{"formula": "In-Ga-O in the amorphous phase (In:Ga at. ratio 1:5)", "case": "Ga atom (bonded to 4 O; 3.92 Å from the defect) at an O vacancy (charge +2; the missing O was bonded to 3 Ga; nearest metals Ga at 1.8 Å, Ga at 2.0 Å, Ga at 2.3 Å, Ga at 2.5 Å and Ga at 3.2 Å)", "xc": "HSE06 on r²SCAN geometries", "remark": "such values missed their lab check; a learned potential made the glass; includes a lasting rearrangement of the glass", "nuclear quadrupole coupling constant C_Q of ⁷¹Ga [MHz]": -19.8}
{"formula": "amorphous-phase Ga2O3", "case": "Ga atom (bonded to 4 O; 3.49 Å from the defect) at an O vacancy holding two H (charge 0; as two H on metals; the missing O was bonded to 3 Ga; nearest metals Ga at 1.6 Å, Ga at 2.0 Å, Ga at 2.1 Å, Ga at 3.0 Å and Ga at 3.6 Å)", "xc": "r2SCAN meta-GGA", "remark": "such values missed their lab check; a learned potential made the glass", "nuclear quadrupole coupling constant C_Q of ⁷¹Ga [MHz]": 9.4, "asymmetry parameter η of the electric field gradient tensor": 0.53}
{"formula": "amorphous 1:4:1 indium-gallium-zinc oxide", "case": "Ga atom (bonded to 4 O at 1.82 to 1.87 Å), defect-free, quenched sample 6", "xc": "r2SCAN meta-GGA", "remark": "such values missed their lab check; a learned potential made the glass", "nuclear quadrupole coupling constant C_Q of ⁷¹Ga [MHz]": 16.2, "asymmetry parameter η of the electric field gradient tensor": 0.88}
{"formula": "Ga-Zn-O in the amorphous phase (Ga:Zn at. ratio 2:1)", "case": "Ga atom (bonded to 4 O; 3.70 Å from the defect) at an O vacancy (charge 0; the missing O was bonded to 2 Ga and 1 Zn; nearest metals Ga at 1.4 Å, Zn at 1.7 Å, Ga at 1.8 Å, Zn at 3.3 Å and Ga at 3.5 Å)", "xc": "HSE06 on r²SCAN geometries", "remark": "such values missed their lab check; a learned potential made the glass", "nuclear quadrupole coupling constant C_Q of ⁷¹Ga [MHz]": 8.1}
{"formula": "amorphous 2:3:1 indium-gallium-zinc oxide", "case": "Ga atom (bonded to 4 O at 1.84 to 1.92 Å) (the lower in coupling of 2 such), defect-free, quenched sample 6", "xc": "r2SCAN meta-GGA", "remark": "such values missed their lab check; a learned potential made the glass", "nuclear quadrupole coupling constant C_Q of ⁷¹Ga [MHz]": 20.0, "asymmetry parameter η of the electric field gradient tensor": 0.41}
{"formula": "Ga-Zn-O in the amorphous phase (Ga:Zn at. ratio 5:1)", "case": "Ga atom (bonded to 5 O; 3.93 Å from the defect) at an O vacancy (charge +2; the missing O was bonded to 2 Ga and 1 Zn; nearest metals Ga at 2.0 Å, Ga at 2.1 Å, Zn at 2.5 Å, Ga at 3.6 Å and Zn at 3.7 Å)", "xc": "r2SCAN meta-GGA", "remark": "such values missed their lab check; a learned potential made the glass", "nuclear quadrupole coupling constant C_Q of ⁷¹Ga [MHz]": 13.7, "asymmetry parameter η of the electric field gradient tensor": 0.27}
{"formula": "Ga-Zn-O in the amorphous phase (Ga:Zn at. ratio 1:1)", "case": "Ga atom (bonded to 4 O; 3.80 Å from the defect) at interstitial H (charge -1; as a hydroxyl; nearest metals Zn at 2.3 Å, Zn at 2.4 Å, Ga at 2.6 Å, Zn at 2.9 Å and Ga at 2.9 Å)", "xc": "HSE06 on r²SCAN geometries", "remark": "such values missed their lab check; a learned potential made the glass; metals trap two of the electrons; includes a lasting rearrangement of the glass", "nuclear quadrupole coupling constant C_Q of ⁷¹Ga [MHz]": 16.9}
{"formula": "In-Ga-O in the amorphous phase (In:Ga at. ratio 2:1)", "case": "Ga atom (bonded to 4 O at 1.80 to 1.92 Å), defect-free, quenched sample 7", "xc": "r2SCAN meta-GGA", "remark": "such values missed their lab check; a learned potential made the glass", "nuclear quadrupole coupling constant C_Q of ⁷¹Ga [MHz]": -14.2, "asymmetry parameter η of the electric field gradient tensor": 0.81}